Calculated properties

| Crystal | Symmetry | Case | Theory | Remark | Defect formation energy [eV] |
|---|---|---|---|---|---|
| Mg2Zr4CN | P-3m1, No. 164 | neutral N vacancy, 32-atom supercell, referenced to the pure elements | TM | doubtful: it includes the strain energy of another functional's geometry | 4.10 |